Formula; Space group; Case; Method; Remark; ω_max(Γ) [cm-1]; experimental value
Ba2CaS3; Immm; -; DFT-r2SCAN; without LO-TO splitting; 230; -
MnSeF; P3m1; +1.5% shear, axes [11-20] and [1-100]; rVV10; without LO-TO splitting; 295; -
CsLiSe; P4/nmm; -; PET-OMat-S (machine-learned potential); without LO-TO splitting; 328; -
NiAu2CuSn2; Immm; P = 4 GPa; DFT-HSE06; without LO-TO splitting; 201; -
In4PAsSb2; Pmm2; +1% biaxial strain in the (001) plane, other dimensions held; optPBE-vdW; without LO-TO splitting; 257; -
Ba2InPO6; Fm-3m; +1.5% (001) biaxial strain; DFT-r2SCAN; without LO-TO splitting; 726; -
VMo; Pm-3m; -; BEEF-vdW; without LO-TO splitting; 289; -
monoclinic gallium sesquioxide; -; -2% strain applied along the [010] axis; DFT-r2SCAN; without LO-TO splitting; 767; unstrained Ga2O3 (β, C2/m): highest zone-centre phonon = 763 cm⁻¹ (298 K, Ag(10), highest Raman-active mode)
CsInBr2; C2/c; -; DFT-PBEsol; without LO-TO splitting; 103; -
MgCdHgSe3; Cm; -; DFT-r2SCAN; without LO-TO splitting; 277; -
ordered Al0.75In0.25As; P-43m; P = 6 GPa; DFT-PBEsol; without LO-TO splitting; 392; -
Ba2VSbO6; Fm-3m; -; DFT-PBEsol; without LO-TO splitting; 590; -
Sr2CdSe2F2; P-4m2; -; DFT (LDA); without LO-TO splitting; 324; -
Ga3Al2AsSb4; Imm2; -1.5% strain applied along the [010] axis; PET-OMat-S (machine-learned potential); without LO-TO splitting; 336; -
Ag2SnGeBr6; R3; -3% strain applied along the [0001] axis; DFT-HSE06; without LO-TO splitting; 208; -
Al3B2As5; R3m; (10-10) biaxial strain, ε∥ = +2.4%, ε⊥ = 0; DFT-HSE06; without LO-TO splitting; 646; -
In2GaAl2Sb5; R3m; P = 1 GPa; DFT-r2SCAN; without LO-TO splitting; 328; -
silicon ditelluride; Ibam; (001) biaxial strain, ε∥ = +1.5%, ε⊥ = 0; DFT (LDA); without LO-TO splitting; 400; -
1T-SnSe2; P-3m1; +3% shear strain between [11-20] and [1-100]; rVV10; without LO-TO splitting; 221; -
AgBGeO4; I-4; -; MACE-MPA-0+D3(BJ) (machine-learned potential); without LO-TO splitting; 912; -
ScNi4Al; Cmmm; -; DFT-HSE06; without LO-TO splitting; 442; -
Ta2GeB; P63/mmc; -; DFT-PBEsol; without LO-TO splitting; 668; -
TaAl2; P6/mmm; -; EAM (force field); "doubtful: it relaxed to a cell whose proportions differ from the given one's by over 8%; without LO-TO splitting"; 248; -
Al6P3SbAs2; Cm; constrained to the Ga6P3SbAs2 lattice; GFN1-xTB (tight binding); without LO-TO splitting; 366; -